According to r2SCAN+rVV10, anatase TiO2 co-doped with 1 Gd substituting for Ti and 1 interstitial H per 16 formula units (lowest arrangement found, stress-free, space group Pm) (remark: not checked against measurements; 4f levels left out) has an O weight at the valence band maximum (VBM) of 0.97 and a Ti contribution to the conduction band minimum of 0.96. According to rev-vdW-DF2, an ordered monolayer of the carboxylic acid C7H6O2 (R-COOH → RCOO* + ½ H2, R = phenyl) on clean NiAl(110) surface (3.46 molecules per nm², 2 per cell) (remark: this kind of calculation missed its lab check; such changes were mostly too negative) has a coating-induced work function change of -1.90 eV. At the HSE06 hybrid DFT level, the Zr-La pair (Zr_Al–La_Al) in alpha-Al2O3 (charge 0, spin 1/2, about C3 symmetry, nucleus: O with 3 Al at 1.83 to 1.98 Å and 1 Zr at 2.08 Å, 2.08 Å from the atom with the most spin, mean of 3 alike) shows a principal component of A(¹⁷O) with the smallest absolute value of 2.95 MHz, a ¹⁷O principal hyperfine coupling constant (middle by magnitude) of 3.34 MHz, a principal component of A(¹⁷O) with the largest absolute value of -4.99 MHz and a core spin-polarisation contribution to A_iso(¹⁷O) of 1.29 MHz. At the LAK on r2SCAN geometries level, an H atom (of a hydroxyl; nearest O at 0.974 and 2.05 Å; its O has Zn at 1.96 Å (which has 4 O), Ga at 2.11 Å (5 O), Zn at 2.27 Å (5 O)) at interstitial H (charge -1; as a hydroxyl; nearest metals Zn at 2.4 Å, Zn at 2.5 Å, Ga at 2.6 Å, Ga at 2.8 Å and Zn at 3.0 Å) in amorphous Ga-Zn oxide (Ga:Zn = 1:1) (remark: such values missed their lab check, which had only other elements; a learned potential made the glass; metals trap two of the electrons; includes a lasting rearrangement of the glass) shows a ²H NMR quadrupolar coupling parameter C_Q of 0.268 MHz and an electric-field-gradient (EFG) asymmetry η of 0.02. According to DFT-LDA, monoclinic (P21/c) Hf0.5Zr0.5O2 with La on 6.25% and Gd on 6.25% of cation sites and compensating vacancies on 3.12% of O sites (stress-free, one quasi-random Hf14Zr14La2Gd2O62 cell) (remark: not checked against measurements) has a min(a_pc, b_pc, c_pc) of 5.112 Å, a b_pc (a_pc ≤ b_pc ≤ c_pc) of 5.202 Å and a longest edge of the pseudocubic cell of 5.255 Å. At the LAK on r2SCAN geometries level, AlAs (F-43m) with Ge replacing 3.12% of the As atoms (6.8×10²⁰ cm⁻³) (periodic array of neutral dopants, at the undoped r2SCAN lattice, no spin-orbit coupling) (remark: not checked against measurements) shows a Fermi level position below the VBM in a rigid-band model of the undoped host with the same number of holes of 0.146 eV and a density of states at E_F with the host bands unperturbed and E_F shifted to give the same hole concentration of 6.9e+21 per eV per cm³. According to DFT (PBEsol), H diffusion along the [1-210] symmetric tilt boundary with a (10-13) boundary plane in hcp Ru (remark: the same calculation in r2SCAN missed its lab check) has a segregation energy from the energetically most favorable site in bulk ruthenium (negative if exothermic) of -0.26 eV. According to r2SCAN on r2SCAN+rVV10 geometries, the adsorbed product of the step TiCl4 → TiCl3* + Cl* on clean AlN(10-10) (coverage 1.08 per nm²) (remark: the product may have lower forms) has a vacuum level with the adsorbate relative to that of the adsorbate-free surface of 1.00 eV. At the DD-PBE0 on HSE06 geometries level, Ga on Zn's site next to Li on Zn's site in InGaZnO4 (P2/m) (Ga and Zn ordered in rows, charge +1, spin 1/2, about C1 symmetry, nucleus: Ga with 5 O at 1.87 to 2.12 Å, 1.92 Å from the atom with the most spin) (remark: the sign means little, as η is near 1) shows a ⁶⁹Ga quadrupolar coupling constant C_Q of 13.4 MHz. According to r2SCAN-D4/SMD//B3LYP-D4 with 12 explicit outer waters, the electrode half-reaction [WOF3(OH)(H2O)] + H⁺ + e⁻ = [WOF3(H2O)2] in water (remark: the method's mean absolute error on like measurements is 0.30 V) has a standard reduction potential vs. SHE of -0.74 V. At the r2SCAN ΔSCF on r2SCAN+rVV10 geometries level, a C atom (in C12H30N3Ti; bonded to 3 H and C; one of 6 alike) of the adsorbed product of the step O-H* + Ti(NEt2)4 → O-Ti(NEt2)3* + HNEt2 on (001)-oriented anatase TiO2 after surface hydroxylation (4.7 × 10¹⁴ terminal OH groups/cm²) (coverage 0.78 per nm²) (remark: its lab check passed, but had no case like this; the real surface's full reconstruction is left out; the product may have lower forms) shows an E_B(C 1s) (adsorbate-free surface E_vac = 0, calibrated to one experimental line) of 289.77 eV. According to ωB97X-D3(BJ), the abstraction WOF4(g) + SiCl3(g) → WOF3(g) + SiCl3F(g) has a Si-F distance (new bond, second product) of 1.58 Å, a Mayer bond order between the newly bonded Si and F atoms in the second product of 1.18 and a Hirshfeld charge at the Si center of the second product of 0.42 e.